{"formula": "Zr2Ti3Nb", "sg": "P-6m2", "xc": "LAK", "remark": "doubtful: it includes the strain energy of another functional's geometry", "mixing energy relative to ZrTi₂ and ZrNb₂ in the P6̄m2 structure [meV/atom]": 8.342}
{"formula": "ZrTiNb", "sg": "No. 187", "xc": "LDA (VWN)", "remark": "doubtful: it includes the strain energy of another functional's geometry", "mixing energy relative to ZrTi₂ and ZrNb₂ in the P6̄m2 structure [meV/atom]": 29.51}